Simulation summary

r²SCAN run on ZnInGaSe2Te2 [C2] finished: transverse elastic wave velocity in the polycrystal = 1.950 km/s, Debye temperature from elastic constants = 209.3 K
TASK run on Rb2LiAuH6 [I4/mmm], +0.5% [100] uniaxial strain finished: calculated Eg = 3.73 eV
r²SCAN run on In2Au4BiSb [Amm2] finished: V/N = 22.4 Å³/atom
rVV10 run on FeRh4ZnPb2 [P4/mmm] finished: orbital magnetic moment of the most magnetic element = 0.107 μ_B, isotropic Poisson ratio (VRH) = 0.379, isotropic aggregate VP = 4.041 km/s, transverse elastic wave velocity in the polycrystal = 1.784 km/s, Debye temperature from elastic constants = 235.1 K
rev-vdW-DF2 run on C10H6Br2AuI4N2 [P-1] (remark: doubtful: the average over energy may be far from the value at the Fermi level itself, and can even change the other way) finished: electronic DOS in a window of about ±0.4 eV centered on the Fermi energy = 0.112 states/eV per atom
DD-r2SCANH run on C4H4O2 [P21], at 1 GPa finished: calculated lowest direct bandgap = 6.980 eV
TPSS run on Bi2AsSeCl [I-4m2] finished: electronic DOS in a window of about ±0.2 eV centered on the Fermi energy = 0.094 states/eV per atom
r2SCAN+D3(BJ) run on NbSn2S6 [C2/m] finished: unit-cell parameter a = 13.27 Å, lattice constant b = 3.552 Å, lattice parameter c = 8.706 Å, ρ_calc = 4.347 g/cm³, average nearest-neighbor distance = 2.507 Å, angle between the a and c axes of the conventional cell = 103.3 °